DFT results

r²SCAN+rVV10 predicts that a neutral Cl interstitial in PbCl2 (Fm-3m) (24-atom cell) (remark: doubtful: the cell, or its vacuum, may be too small for this result) has a computed largest energy gap near the Fermi level of 3.293 eV and a computed E_LUMO − E_HOMO of 0.402 eV. As measured, undoped PbCl2 (orthorhombic, Pnma) has a band gap of 4.86 eV (5 K, from n=1 and n=2 excitons, assumed hydrogenic, exciton series).
r²SCAN gives Zn substituting for Ga (site 4 of 8) in Ga2AsSb (Cm) (1 in 24) a substitution energy of 0.44 eV.
MS2 predicts that Al5CoNi (P4/mmm) has a DOS near E_F (about ±0.4 eV) of 0.339 states/eV per atom.
rVV10 predicts that a neutral sulfur antisite on the tellurium site (next to 3 Bi) in Ge2Bi2STe4 (R3m) (36-site supercell, all Δμ = 0 relative to the elemental phases) has a defect formation enthalpy ΔH_f of -0.27 eV.